A (100)-oriented surface of intermetallic Ru5Rh in C2/m, monoclinic (4.7-Å-thick slab) was studied in r2SCAN meta-GGA, where its average DOS within approximately ±0.2 eV of the Fermi level equals 1.097 states/eV per atom.
Within HSE06 hybrid DFT, a (001)-oriented film of intermetallic ScIrAl2 (thickness t ≈ 14 Å (ordered-cell indices), Ga substitution at the outermost Al sites) is found to have an average DOS within approximately ±0.2 eV of the Fermi level of 0.414 states/eV per atom.
Within r2SCAN+rVV10, a substitutional phosphorus impurity at the oxygen site (site 2 of 3) in thortveitite-type Sc2Ge2O7 (site fraction 1/21) is found to have a calculated E_LUMO − E_HOMO of 1.237 eV.
Within r2SCAN meta-GGA, a (100)-oriented surface of YWN3 (yttrium tungsten nitride) in Ama2, orthorhombic (3.7-Å-thick slab) is found to have an E_vac − E_CBM of 2.76 eV.
Br1 I5 Rb2 Ti1 in I4mm, tetragonal was studied in HSE06 hybrid DFT, where its unit cell dimension a equals 8.172 Å and its c-axis lattice parameter equals 11.21 Å.
Within TASK, a (0001)-oriented surface of intermetallic Rh2In3 in P-3m1, trigonal (5.5-Å-thick slab) is found to have a work function Φ of 4.35 eV.
Within r2SCAN meta-GGA, ordered Cs1.5K0.5AgSb0.5As0.5 in Pm, monoclinic is found to have a K_0 of 17 GPa.
A substitutional lutetium impurity at the scandium site in intermetallic ScNi2Cu4 in I4/mmm, tetragonal (site fraction 1/4) was studied in DFT-LDA (remark: doubtful: it includes the strain energy of another functional's geometry), where its substitution energy E_sub equals -0.09 eV.
C3 Ge5 in I-42m, tetragonal was studied in rev-vdW-DF2, where its atomic volume equals 14.8 A^3/atom.
Within DFT (PBEsol), a neutral Al vacancy (site 4 of 4) in SrAl6HfO12 in C2 (40-atom cell, from the pure elements) (remark: doubtful: the cell isn't fully relaxed) is found to have a ΔE_f of 10.01 eV.
A substitutional gallium impurity at the zinc site (site 2 of 2) in CdHgZnTe3 (cadmium mercury zinc telluride) in P3m1, trigonal (site fraction 1/8) was studied in PET-OMat-S (machine-learned potential), where its substitution energy E_sub equals 0.52 eV.
BaSi7P10 in P1 was studied in r2SCANh, where its calculated maximum bandgap in the neighbourhood of the Fermi energy equals 1.511 eV and its calculated E_LUMO − E_HOMO equals 1.511 eV.
Within MS0, a (100)-oriented surface of Mg3SnSe4 (magnesium tin selenide) in I-42m, tetragonal (15.4-Å-thick slab) (remark: doubtful: it includes the strain energy of another functional's geometry) is found to have a γ_surf of 0.85 J/m².
A (11-20)-oriented surface of B1 In1 Sb2 in P3m1, trigonal (6.1-Å-thick slab) was studied in r2SCAN+D3(BJ) (remark: doubtful: it includes the strain energy of another functional's geometry), where its γ_surf equals 0.23 J/m².
Within DFT (PBEsol), a (001)-oriented surface of intermetallic Nb3Ru in Cmcm, orthorhombic (4.5-Å-thick slab) is found to have a work function Φ of 4.38 eV.
A (10-11)-oriented surface of intermetallic Pt2Ag3 in R-3m, rhombohedral (7.2-Å-thick slab) was studied in r2SCAN meta-GGA, where its work function Φ equals 4.71 eV.
Within DFT (PBEsol), InTiF5 in Imm2 (remark: doubtful) is found to have an electron band mass of 3.18 m_0.
Within GAM, a (110)-oriented surface of InCu3O2 (indium copper oxide) in Cmce, orthorhombic (11.4-Å-thick slab) is found to have an ionization energy of 4.35 eV.
Within r2SCAN meta-GGA, Ca3FeN3 (calcium iron nitride) in Cmcm, orthorhombic is found to have a total magnetic moment per atom of 0.43 Bohr magnetons per atom.
intermetallic Ag3Au5Sn8 in C2/m, monoclinic was studied in rMS-RPBEl (remark: doubtful: it includes the strain energy of another functional's geometry), where its formation enthalpy equals -0.17 eV/atom.
Within HSEsol+SOC, a (110)-oriented surface of intermetallic RuPt2Ni2Al5 in P4mm, tetragonal (6.4-Å-thick slab) is found to have a work function Φ of 4.92 eV.
Within r2SCAN meta-GGA, the (110) surface of CsCl-type CaHg in Pm-3m (7.9 Å film) is found to have a work function Φ of 3.15 eV.
The (100) surface of RhAg2F8 in C2/m (9.6 Å film) was studied in r2SCAN meta-GGA (remark: doubtful: the cells may be in different spin or electronic states, so their differences needn't come from the stated change), where its γ_surf equals 0.31 J/m².
Cu2ZnGa2Se5 (copper zinc gallium selenide) in Cm, monoclinic was studied in r2SCAN meta-GGA, where its median ħω of optical transitions equals 4.572 eV.